DFT results

A C atom (in C2F3O2; bonded to 2 O and C) of the adsorbed product of the step OH* + CF3COOH → O2CCF3* + H2O on α-cristobalite SiO2(101) with 4.9 single silanols per nm² (coverage 0.61 per nm²) was studied in r2SCAN ΔSCF on r2SCAN+rVV10 geometries (remark: its lab check passed, but had no case like this; the product may have lower forms; less sure, as electrons probably drifted into a level that the hole pulls down), where its carbon 1s ionisation energy referred to the adsorbate-free surface's vacuum level after calibration against a single measured line equals 295.60 eV.